DFT results

ωB97X-D3(BJ) run on the reactant complex of the gas-phase ligand exchange Ni(Me-amd)2 + BH3 → NiH(Me-amd) + BH2N(C(CH3)(NCH3))(CH3), singlet; Me-amd: N,N'-dimethylacetamidinate (remark: spin-contaminated) finished: d(Ni–N) for the bond broken by the reaction = 1.92 Å, MBO of the Ni–N bond that breaks in the reaction = 1.06, d(B–H) for the bond broken by the reaction = 1.22 Å, MBO of the B–H bond that breaks in the reaction = 0.94, distance between the Ni and H atoms that become bonded in the reaction = 2.85 Å, Mayer bond order (MBO) of the Ni–H bond created during the reaction = 0.00